Calculated properties

hexagonal MoVTe4 (P-6m2), Vac_V^{0}, supercell of 24 atoms; LDA; density of states within about 0.4 eV of the Fermi energy: 0.442 states/eV per atom; net magnetic moment of the simulation cell (spin only): 0.000 Bohr magnetons; max. atomic spin moment m_s: 0.000 Bohr magnetons
MgCd3SSe3 (R3m), (11-20) surface, 10.6 Å film; PBEsol; ionization energy: 5.8 eV
Sb4Se3Te3 (Pm); PBE+D3(BJ) (remark: doubtful: the gap is so narrow that the bands may be inverted); m_e*: 0.30 m₀
trigonal Al2NP (P3m1), O_N, 1 out of 9; PBEsol (remark: doubtful); net magnetic moment of the simulation cell (spin only): 0.481 Bohr magnetons; max. atomic spin moment m_s: 0.050 Bohr magnetons